[hybrid DFT (HSE06)] K3BAsP (space group Cc) (remark: doubtful: it includes the strain energy of another functional's geometry): energy of mixing from K3BP2 and K3BAs2 in the C2/c structure = -0.425 meV/atom